We ran PBE on ordered FeCuIn0.5Al0.5 [P-6m2] (external pressure of 2.5 GPa) and found that its net magnetization is 0.74 μ_B/atom.
When cubic rubidium nickel fluoride [Pm-3m] is calculated with r2SCAN, the net magnetization is 0.00 μ_B/atom. Experimentally, RbNiF3 (6H, P63/mmc) has a saturation moment per atom of 0.152 μB.
When Sr3AuVO6 [R-3c] is calculated with PBE+U, the net magnetization is 0.00 μ_B/atom.
We ran PBEsol on tetragonal Ruddlesden–Popper La4310 (+0.5% uniaxial strain parallel to [001]) (remark: doubtful) and found that its net magnetization is 0.02 μ_B/atom.
When Cd2CrO4 [I4/mmm] is calculated with PBE, the net magnetization is 0.28 μ_B/atom.
When Fe3NiB2 [Fmm2] ((001) in-plane biaxial strain of +2%) is calculated with WC, the net magnetization is 0.90 μ_B/atom.
When antiperovskite tetracobalt nitride (lattice fixed to that of Mn4N) is calculated with r2SCAN, the net magnetization is 1.42 μ_B/atom.
When Ir3CrO6 [Cmmm] is calculated with r2SCAN, the net magnetization is 0.00 μ_B/atom.
When Fe7Ge4 [P-6m2] is calculated with PBE, the net magnetization is 1.18 μ_B/atom.
When Rb2Co3S4 [Fmmm] is calculated with WC, the net magnetization is 0.33 μ_B/atom.
When Cr2CN [R-3m] (ferromagnetic (11-20) planes stacked antiferromagnetically) is calculated with PBEsol, the net magnetization is 0.00 μ_B/atom.
We ran PBE on Ti2NiSi [I-4m2] (lattice fixed to that of Mn2NiSi) and found that its net magnetization is 0.00 μ_B/atom.
We ran r2SCAN on CuMnTiO4 [Imma] and found that its net magnetization is 0.00 μ_B/atom.
When FeCoPt2 [I-4m2] is calculated with AM05, the net magnetization is 1.36 μ_B/atom.
When ScBi2FeO6 [R3] ((0001) in-plane biaxial strain of +2%, no out-of-plane cell relaxation) is calculated with r2SCAN (remark: not the ground state), the net magnetization is 0.50 μ_B/atom.
When CdCo5O6 [P3m1] (external pressure of 8 GPa) is calculated with r2SCAN, the net magnetization is 1.25 μ_B/atom.